DFT results

| crystal | space group | functional | lattice parameter a [Å] | lattice constant b [Å] | lattice parameter c [Å] |
|---|---|---|---|---|---|
| orthorhombic NaLi$_{4}$VO$_{4}$ (sodium lithium vanadium oxide) | Pmmn | PBE+U | 6.580 | 7.239 | 4.793 |